{"compound": "MnFe3B4", "space_group": "Pc", "method": "r2SCAN meta-GGA", "magnetic moment per atom [μB per atom]": 0.9}
{"compound": "GdCuCd", "space_group": "No. 189", "system": "(10-10)-oriented surface, 12.8 Å thick", "method": "HSE03", "magnetic moment per atom [μB per atom]": 2.7}
{"compound": "Mn2Fe3Co2", "system": "(110) thin film, film thickness ~11 Å, plane indexed on the ordered lattice, Ni replacing the outermost Co atoms", "method": "WC", "magnetic moment per atom [μB per atom]": 1.8}
{"compound": "Ti4Fe2As3", "space_group": "No. 38", "system": "(010)-oriented surface, 5.5 Å thick", "method": "r²SCAN+rVV10", "remark": "doubtful", "magnetic moment per atom [μB per atom]": 0.4}